* Hf6S10TeSe, sheet: PBEsol (remark: doubtful: it includes the strain energy of another functional's geometry) energy of mixing from Hf3S5Se and Hf3S5Te as such sheets -0.518 meV/atom